## La2CoSb4 (space group P-4m2), (101) surface
r2SCAN results
γ_surf: 0.77 J m⁻²

## Hg5Pb (space group Pmmn), (021) surface
PBEsol results
work function φ: 4.28 eV

## 3R-AgNiO2 (space group R-3m)
r2SCAN+DMFT at 600 K results
sensitivity of the electrical resistivity to a factor-of-ten decrease in the assumed scattering rate: 18 %
κel (DMFT, PM phase, T = 600 K): 6.5 W/m·K

## Ca2Bi2O5 (space group P-1), (01-1) surface
r2SCAN+rVV10 results
γ_surf: 0.55 J m⁻²

## rutile tin(IV) oxide, temperature: 600, doping: 21
r2SCAN with spin-orbit coupling results
n-type PF_max (600 K, τ = 10 fs): 5.4 μW/(cm K²)
maximum n-type power factor along the best axis at 600 K (τ = 10 fs): 6.1 μW/(cm K²)
hole conductivity effective mass at p = 10²¹ cm⁻³ and 600 K: 2.17 m0
peak thermoelectric power factor (PF) for holes at 600 K with a constant relaxation time of 10 fs: 13.5 μW/(cm K²)
(S²σ)_max for hole doping along the highest-PF axis (CRTA, τ = 10 fs, T = 600 K): 14.3 μW/(cm K²)

## Sc3PtCu2 (space group P-3m1), (10-13) surface
r2SCAN results
γ_surf: 1.47 J m⁻²

## Cu2ZnGeTeS3 (space group P1), temperature: 300
Boltzmann equation in r2SCAN results
direction-averaged lattice contribution to the thermal conductivity at 300 K from Boltzmann transport theory at the r2SCAN level: 6.15 W/m·K
smallest eigenvalue of the κL tensor at 300 K (r2SCAN-BTE): 5.75 W/m·K
lattice thermal conductivity anisotropy ratio κ_max/κ_min at 300 K (BTE, r2SCAN): 1.14
mean fractional phonon linewidth at T = 300 K from r²SCAN Boltzmann transport calculations: 2.80 %
fraction of the phonon thermal conductivity carried by interband tunneling at 300 K (r2SCAN BTE): 1.77 %

## Ba4Nb2WO12 (space group R3m)
r2SCANh results
high-frequency dielectric constant: 4.39
lowest optical phonon frequency ω_opt(Γ): 61 1/cm
maximum zone-center phonon frequency with LO-TO splitting: 896 1/cm

## Na3Cd4 (space group Immm), (110) surface
r2SCAN+rVV10 results
γ_surf: 0.41 J m⁻²

## ditungsten trinitride (space group Cm)
r2SCAN results
ΔHf: -0.56 eV per atom

## Ta9O21(PO4) (space group I-4)
r2SCAN results
incompressibility: 198 GPa

## La5GeTe4 (space group I4/m)
Eliashberg theory (on r2SCAN's linear response, with PBEsol's spin-orbit correction) results
linear specific heat coefficient γel (r2SCAN, incl. any SOC correction): 15.85 mJ/(mol K²)
anisotropic Eliashberg Tc (r2SCAN, with any spin-orbit correction): 0.0 K
λep: 0.30
Tc (isotropic Migdal–Eliashberg): 0.0 K
product λ⟨ω²⟩ of EPC constant and mean square phonon frequency in r2SCAN, with any SOC correction: 47 meV²
r2SCAN logarithmically averaged phonon energy ħω_log, with the spin-orbit coupling correction if any: 11.3 meV

## palladium, (331) surface
PBEsol results
work function φ: 5.05 eV
expt.: Pd (fcc (A1), Fm-3m): work function = 4.99 eV

## BaMg4Pb2 (space group P4_2/mnm), NM calculation
r2SCAN results
incompressibility: 37 GPa

## Y3SnSe2 (space group C2/c), element: Sn
r2SCAN, calibrated results
¹¹⁹Sn Mössbauer isomer shift: 1.87 mm/s

## LiScS2 (space group R-3m)
phonons at Γ and the response to a field (r2SCAN) results
low-frequency dielectric constant used as input to AMSET: 19.2
effective polar-mode energy Epo: 50 meV

## CrB-type tantalum monoboride, (131) surface
r2SCAN results
γ_surf: 3.62 J m⁻²

## Fe7Co4Ga (space group P-1)
r2SCAN+DMFT at 600 K with a fixed double counting results
visible light transmittance of a 10 nm metal film (DMFT): 20 %
band gap in the paramagnetic state (DMFT optics): 0.0 eV
ratio of DMFT to DFT optical spectral weight up to 0.5 eV: 66 %
optical absorption coefficient α at λ = 5000 nm (DMFT): 33.5 per μm
reflectivity at 5000 nm (DMFT): 86 %
share of incident solar energy absorbed by a flat surface in DMFT: 31.9 %

## Bi2NiO6 (space group P4_2/mnm), u: 13.0, double counting: following, bands: r2scan, kelvin: 600, wavelength: 633
r2SCAN+DMFT at 600 K with U = 13 eV and with a U on the anions results
reflectivity at 633 nm (DMFT): 18 %
optical absorption coefficient α at λ = 633 nm (DMFT): 2.7 per μm
threshold energy hν for an absorption coefficient of 5 per μm (insulator, DMFT): 2.2 eV
DMFT-calculated solar absorptivity of the insulator at a film thickness of 200 nm: 46 %

## Cr5S8 (space group C2/m)
r2SCAN+rVV10 results
remark: the magnetic order is undecided
maximum on-site magnetic moment: 2.59 μB
saturation magnetic polarisation Js: 0.42 T
abs((N_↑ − N_↓)/(N_↑ + N_↓)) at EF: 97 %
magnetic energy difference ΔE = E_other − EFM (lowest-energy other order): -8 meV per magnetic atom

## Sc5In2Bi2 (space group Cmce)
r2SCAN+rVV10 results
V/N: 24.6 Å³ per atom

## Bi2FeS4 (space group Pnma)
derived from displacements and Berry phases for the dielectric response (r2SCAN) results
wavenumber of the lowest infrared-active vibration: 39 1/cm

## Sr4Ta25O40 (space group P2/m), (100) surface
r2SCAN results
work function φ: 3.19 eV

## Hf2(CN2)N2 (space group P-3m1)
r2SCAN+rVV10 results
shear modulus G: 26 GPa
Young's modulus: 75 GPa